When an O atom (bonded to 1 In and 2 Ga; 3.74 Å from the defect) at an O vacancy (charge +2; the missing O was bonded to 2 Ga and 1 Zn; nearest metals Zn at 2.1 Å, Ga at 2.7 Å, Ga at 2.9 Å, Ga at 3.3 Å and Ga at 3.3 Å) in In-Ga-Zn oxide (amorphous, 1:2:1 metal atomic ratio) is calculated with r2SCAN (remark: not checked against measurements; a learned potential made the glass; includes a lasting rearrangement of the glass; without the cell's charged background, about 0.2 eV higher per unit of positive charge; with the core hole its sign may differ), the initial-state O 1s core-level binding energy shift relative to the O average in the defect-free film is 0.14 eV and the initial-state chemical shift of the O 1s XPS binding energy from the same atom's defect-free value is -0.10 eV.
We ran rev-vdW-DF2 on an ordered monolayer of the thiol C4H10S (R-SH → RS* + ½ H2, R = butyl) on bare Cu(100) (3.94 molecules per nm², 1 per cell) (remark: this kind of calculation missed its lab check; without the metal adatoms that real thiolates bind; such tilts were far too large) and found that its tilt angle of the tails relative to the surface normal is 50 °.
When a free-standing (011) slab of polar orthorhombic (Pca21) HfO2 with 8 cation layers (c as the polar axis, uptake of 1 HCl per surface in a 37 Å² cell) is calculated with r²SCAN+rVV10 (remark: not checked against measurements; it may have no barrier to the lower form; only metastable), the cation layer 1–2 spacing (numbering from the +P face) is 1.456 Å, the cation layer 2–3 spacing (numbering from the +P face) is 1.961 Å, the cation layer 3–4 spacing (numbering from the +P face) is 1.724 Å, the cation layer 4–5 spacing (numbering from the +P face) is 1.863 Å, the cation layer 5–6 spacing (numbering from the +P face) is 1.704 Å and the cation layer 6–7 spacing (numbering from the +P face) is 1.903 Å.
When the transition state of the gas-phase reaction Si(CH3)2(N(CH3)2)2 + cyclo[OSiH2OSiH2] → Si(CH3)2(N(CH3)2)(OSiH2OSiH2N(CH3)2) (singlet path; second reactant: a molecular model of a siloxane ring of two Si; surface modeled: silica) is calculated with ωB97X-D3(BJ), the Si···N separation in the nascent bond is 1.84 Å and the Mayer bond order (MBO) of the Si–N bond being formed is 0.80.
When the reaction MoO2Cl2 → MoOCl2* + O* at a full inhibitor layer of aniline (bound by aniline → C6H6N* + ½ H2; 2.6 per nm²) on bare Mo(110) (1.54 nm² cell) is calculated with rev-vdW-DF2//r²SCAN+rVV10 (remark: not checked against measurements; the inhibitors move aside, over an unknown barrier), the apparent barrier (transition state vs. separated reactants) is -0.48 eV, the TS energy on the inhibited surface relative to that on the uninhibited surface, each at its best site is 4.17 eV and the reaction energy to the adsorbed products, relative to the separated reactants is -0.64 eV.
When the gas-phase reaction Al(EtCp)(CH3)2 → Al(cyclo[C(CH2)CHCHCHCH])(CH3)2 + CH3 is calculated with a collision-limit estimate on CCSD(T)//PBE0-D3(BJ) with Lindemann falloff (remark: not checked against measurements), the log10 of an upper bound on the rate constant in s⁻¹ at 300 °C, in 100 Pa of N2 is -9.7.
When an Al vacancy in theta-Al2O3 (charge +1, spin 1, on the Al site with 4 O at a mean 1.77 Å, about C1 symmetry, nucleus: Al with 6 O at 1.84 to 2.00 Å, 1.89 Å from the atom with the most spin, mean of 2 alike) is calculated with PBEsol on HSE06 geometries (remark: the state is in doubt), the ²⁷Al quadrupolar coupling constant is 3.35 MHz and the N↑ − N↓ in the atom's Voronoi cell is -0.004 electrons.
When the reaction O-H* + Hf(NMe2)4 → O-Hf(NMe2)3* + HNMe2 (Hf(NMe2)4 = tetrakis(dimethylamido)hafnium) at a full inhibitor layer of CF3COOH (bound by CF3COOH + OH* → C2O2F3* + H2O; 3.4 per nm²) on a-SiO2 with a surface OH coverage of 4.1 per nm² (in-plane cell area 1.45 nm²) is calculated with optB88-vdW//r²SCAN+rVV10 (remark: not checked against measurements; one patch of a glass that a learned potential made; the slab has a lower form), the reaction energy to the adsorbed products, relative to the separated reactants is -1.06 eV and the net reaction energy with reactants and products at infinite separation is -0.65 eV.
We ran optB86b-vdW on r²SCAN geometries on vacancy-assisted Ru migration in trigonal W2C (tungsten carbide) (P-31m) (replacing tungsten, with a tungsten-site vacancy as its partner) (remark: not checked against measurements) and found that its solute–vacancy binding energy (positive = attractive) is 0.37 eV.
When a Ga atom (neighbours O at 1.83, 1.93, 1.93 and 2.21 Å; H at 1.61 Å; nearest metal Ga at 3.03 Å; 1.61 Å from the defect) at an O vacancy holding one H (charge 0; as H on metal; the missing O was bonded to 1 In and 3 Ga; nearest metals Ga at 2.1 Å, In at 2.1 Å, Ga at 2.3 Å, Ga at 2.4 Å and Ga at 3.3 Å) in amorphous In-Ga-O with In:Ga = 1:2 is calculated with LAK on r²SCAN geometries (remark: a learned potential made the glass; this form is never the stable one in HSE06), the integrated s spin density within the atom's PAW sphere is 0.039 electrons, the n_p↑ − n_p↓ within the atomic PAW sphere is 0.041 electrons and the spin-up minus spin-down d occupation in the atom's PAW sphere is 0.003 electrons.
When a complex of F at the O position and N at the O position in monoclinic InGaZnO4 (indium gallium zinc oxide) (P2/m) (Ga and Zn ordered in rows, charge +1, spin 1/2, on the O site with 2 Ga and 2 Zn at a mean 2.03 Å and the O site with 3 In and 1 Zn at a mean 2.12 Å, about Cs symmetry, nucleus: F with 1 Zn at 2.20 Å and 3 In at 2.29 to 2.30 Å, part of the defect, 2.86 Å from the atom with the most spin) is calculated with PBEsol on HSE06 geometries (remark: in a test radical the isotropic part was over 25% off the all-electron value), the isotropic ¹⁹F hyperfine coupling constant is 8.70 MHz and the ¹⁹F axial hyperfine parameter (A∥ − a_iso)/2 is 13.8 MHz.
When S at the O position in bromellite (BeO) (neutral defects, 1 × 10²⁰ cm⁻³, directionally averaged) is calculated with HSE06 (partly with r²SCAN force constants) + T-matrix and Boltzmann transport (remark: the same calculation in r2SCAN missed its lab check), the LTC at 300 K with the defect modelled solely by its mass difference ΔM is 270 W/(m K) and the lattice thermal conductivity at 300 K with defect scattering from force-constant changes only is 268 W/(m K).
We ran r2SCAN on the 180° DW on (10-10) in wurtzite-type AlN (zigzag polarity-inversion boundary (IDB*), -4% strain along both axes perpendicular to the polar axis) (remark: not checked against measurements) and found that its σ_DW is 287.1 mJ/m², its areal energy barrier for rigid domain-wall motion by one step is 813.8 mJ/m² and its polarization change across the domain wall is 309.0 μC cm⁻².
We ran optB88-vdW//rev-vdW-DF2 on the CH2CCH2 adsorbate on a Mo/Si-terminated (110) slab of tetragonal MoSi2 (remark: the same calculation in rev-vdW-DF2 missed its lab check) and found that its adsorption energy E_ads (negative = bound) is -2.32 eV and its ΔE_f [CH4(g)/H2(g) reference] is 2.32 eV.
We ran rev-vdW-DF2//r²SCAN+rVV10 on tricarbonyl(trimethylenemethane)ruthenium adsorbed on a full inhibitor layer of acetic acid (bound by AcOH + NH2* → C2H3O2* + NH3; 4.3 per nm²) on amorphous Si3N4 surface with 4.3 NH2 nm⁻² and 4.3 NH nm⁻² (in-plane cell area 1.16 nm²) (remark: not checked against measurements; one patch of a glass that a learned potential made; the slab has a lower form) and found that its adsorption energy of the intact molecule, negative when bound is -0.56 eV.
We ran optB88-vdW//ωB97M-V on the gas-phase reaction SiH3OC(CF3)(CHC(CF3)(O)) → SiHOC(CF3)(CHC(CF3)(O)) + H2 (remark: the same calculation in ωB97M-V missed its lab check on main-group barriers) and found that its Eyring activation enthalpy at 298 K (single step) is 230.1 kJ mol⁻¹.